DFT results

Cs$_{2}$NiFe(CN)$_{6}$ [Fm-3m] by DFT (r2SCAN) → mean on site force constant (Cs) 17 N/m, mean on site force constant (Ni) 176 N/m, mean on site force constant (Fe) 589 N/m, mean on site force constant (C) 712 N/m, mean on site force constant (N) 648 N/m